[PET-OMat-S (machine-learned potential)] LuScOs4 (P63mc): VRH shear modulus G = 60.72 GPa, Young's modulus (Voigt–Reuss–Hill average) = 167.1 GPa, highest phonon frequency at q = 0 for the cell used in the calculation = 235.4 cm^-1, enthalpy of mixing ΔH_mix from the P63/mmc end members LuOs₂ and ScOs₂ = -0.246 meV/atom, Hill-averaged Poisson ratio = 0.376, longitudinal wave velocity of the polycrystalline aggregate = 4.404 km s⁻¹
[EAM (force field)] (001) PdAu₂ surface (I4/mmm), 5.9 Å thick: surface energy per unit area = 1.10 J m-2
[PET-OMAD-S (machine-learned potential)] Pd₈Sn₃PbGe₄ (Cm): VRH shear modulus G = 37.60 GPa, Young's modulus (Voigt–Reuss–Hill average) = 102.2 GPa, highest phonon frequency at q = 0 for the cell used in the calculation = 229.2 cm^-1, enthalpy of mixing ΔH_mix from the Pmn21 end members Pd₂SnGe and Pd₂PbGe = 1.883 meV/atom, Hill-averaged Poisson ratio = 0.359, longitudinal wave velocity of the polycrystalline aggregate = 4.114 km s⁻¹
[PBEsol] ordered Ge₀.₂₅Si₀.₇₅ (Cm): cell volume per atom = 21.4 Å³ per atom
[PBE+D3(BJ)] bismuth(III) telluride (Bi₂Te₃) (R3̄m): lattice parameter a = 4.383 angstrom, lattice constant c = 30.14 angstrom, D_calc = 7.955 g/cm^3, mean NN distance = 3.103 angstrom, average interlayer distance d = 10.05 angstrom; vs experiment: a = 4.39, c = 30.6 Å (tellurobismuthite), density 7.862 g/cm³ (tellurobismuthite, Bi2Te2S type, 298 K, X-ray diffraction)
[PBE] (010) ordered NbAs₀.₅P₀.₅ surface (Pc), 9.6 Å thick: surface energy per unit area = 1.87 J m-2
[PBEsol] (100) LaSi₂NbO₈ surface (I4̄m2), 10.4 Å thick (remark: doubtful: it includes the strain energy of another functional's geometry): surface energy per unit area = 0.46 J m-2
[SevenNet-0 (machine-learned potential)] zirconium dioxide (ZrO₂) (Pca2₁), (100) surface plane, 5.3 Å thick: surface energy per unit area = 0.93 J m-2; vs experiment: ZrO2 (phase not stated): mean surface energy 0.6 J/m²
[PET-OMat-S (machine-learned potential)] ordered Ga₀.₅Al₀.₅Bi (P3m1), Bi(Ga)[0], 36-atom cell, chemical potentials of the pure elements: defect formation energy = 0.76 eV
[RPBE] (112̄0) rhombohedral lanthanum gallate surface (R3̄c), 11.2 Å thick: electron affinity = 3.17 eV
[r2SCAN] SrCu2O3 (Pmmn), (100) surface, 6.0 Å film (remark: doubtful): vacuum work function = 3.95 eV
[PBEsol] ordered In₀.₅Sc₀.₅N (Cm), Nᵢ[0], supercell of 36 atoms (remark: doubtful): calculated width of the largest electronic gap close to EF = 0.549 eV